Computed values

Ti5Nb3 (P4/mmm, tetragonal) / PBEsol / E_f 0.07 eV per atom
Co3Ni13 (Amm2, orthorhombic) / r2SCAN+rVV10 / E_f 0.03 eV per atom
Ca8Ga8O19 (Cm) / r2SCAN / E_f -2.56 eV per atom
MgPt3Ga3 (R-3) / r2SCAN / E_f -0.71 eV per atom